Calculated properties

the reaction CH3C(CH2)NH2* → CH2C(CH2)NH2* + H* on Al-terminated θ-CuAl2(001)
functional: harmonic transition-state theory on RPBE//rev-vdW-DF2
lg(k_fwd/s⁻¹) at 200 °C: -0.3
lg(k_fwd/s⁻¹) at 300 °C: 2.2
lg(k_fwd/s⁻¹) at 400 °C: 3.9
lg(k_rev/s⁻¹) at 300 °C, site-normalised, unit coverages: 4.4
base-10 logarithm of the reactive sticking coefficient at 300 °C: -9.0